Computed values

When In2GaAlO6 (space group R3) is calculated with PBE+D3, the mean electron effective mass is 0.21 m_e.